Computed values

| Compound | Symmetry | Method | Result |
|---|---|---|---|
| Co3NiB4 | Cm | DFT (r2SCAN) | average distance from Ni to its 7 nearest neighbors 2.126 Å; average distance from Co to its 7 nearest neighbors 2.105 Å |
| Fe6NiPtB8 | C2 | DFT (PBEsol) | average distance from Ni to its 7 nearest neighbors 2.179 Å; average distance from Pt to its 7 nearest neighbors 2.210 Å |